formula	space group	method	remark	energy of formation [eV/atom]	measured
Ba2ZrHfO6	P4/mmm	DFT-PBE	-	-3.34	-
Sn2Si3C2Ge3	R3m	DFT-r2SCAN	doubtful: it includes the strain energy of another functional's geometry	0.48	-
TiSi2C2Sn	Imm2	DFT-PBEsol	-	0.21	-
WSnS4	P-3m1	PET-OMAD-S (machine-learned potential)	doubtful: it includes the strain energy of another functional's geometry	-0.43	-
Al5Sb4Bi	R3m	r2SCAN+rVV10	doubtful: it includes the strain energy of another functional's geometry	-0.17	-
GeSc2Se4	I-4m2	DFT-PBEsol	-	-1.23	-
RhNi3Al4	P4/mmm	AM05	doubtful: it includes the strain energy of another functional's geometry	-0.75	-
AgAuPdSn	Pm	vdW-DF-cx	-	-0.20	-
TaPtSi2	Pmn2_1	WC	doubtful: it includes the strain energy of another functional's geometry	-0.44	-
Rh3Pt	Imm2	DFT-PBE	doubtful: it includes the strain energy of another functional's geometry	0.06	-
C3Si	P3m1	DFT-PBEsol	-	0.44	-
Cs2Se5	P2_12_12_1	DFT-PBE	-	-0.63	-
Li2CdPb	Fm-3m	PET-MAD-S 1.6 (machine-learned potential)	-	-0.31	-
ReSSe	R3m	r2SCAN+rVV10	doubtful: it includes the strain energy of another functional's geometry	-0.24	-
boron nitride	Fmm2	DFT (LDA)	-	-1.51	BN (hexagonal, P63/mmc): formation enthalpy -60.2 kcal/mol (298 K, fluorine combustion calorimetry)
In6AlAs7	Cm	DFT-PBEsol	-	-0.22	-
ordered Ta0.5Nb0.5S2	P-3m1	optB88-vdW	-	-1.32	-
Ta5NbN6	Pmm2	PET-OMAD-S (machine-learned potential)	-	-1.36	-
TiSiO4	P21/c	DFT-PBEsol	-	-2.92	-
HfRuPtSi2	I-4m2	PET-OMat-S (machine-learned potential)	-	-0.78	-
rutile molybdenum dioxide	-	DFT-PBE	-	-1.78	formation enthalpy -130 kcal/mol, or -1.879 eV/atom (tetragonal, TiO2 type, 298 K)
LiAg7O4	C2/m	DFT-PBEsol	-	-0.31	-
ScVI6	P-31m	PBE+D3(BJ)	-	-1.15	-
Al3BSb2As2	Pmm2	PBE+D3	-	-0.03	-
rock-salt VN	Fm-3m	SCAN	-	-1.09	formation enthalpy -217.2 kJ/mol, or -1.126 eV/atom (298 K)
Mn4Ni3Pd	Im-3m	MACE-MPA-0 (machine-learned potential)	-	-0.07	-
In4Al2N4AsP	Cm	WC	doubtful: it includes the strain energy of another functional's geometry	-0.21	-
As4P3Cl3	Pc	PET-OMAD-S+D3(BJ) (machine-learned potential)	-	-0.10	-
PbGeCSe	R3m	rev-vdW-DF2	-	0.35	-
InGaO3	Pm-3m	vdW-DF-C09	doubtful: it includes the strain energy of another functional's geometry	-1.32	-
Re3Si	Pm-3n	BLYP	-	0.39	Re3Si (phase not stated): formation enthalpy -51.7 kJ/mol, or -0.134 eV/atom (298 K)
ordered Ti0.5Zr0.5S2	P-6m2	PBE+D3(BJ)	-	-1.36	-